DFT results

DFT-r2SCAN gives the (001) facet of Ba₂O(SO₄) in C2/m, monoclinic an IP of 5.3 eV.
DFT-r2SCAN gives the (100) facet of Cu₂SiSeS₂ in Imm2, orthorhombic an IP of 5.4 eV.
DFT-r2SCAN predicts that the (100) facet of CaHfGeO₅ in C2/c, monoclinic has an IP of 6.7 eV.
r²SCAN+rVV10 predicts that the (0001) facet of CaPb₂Sb₂ in R3̄m, rhombohedral has an IP of 3.3 eV.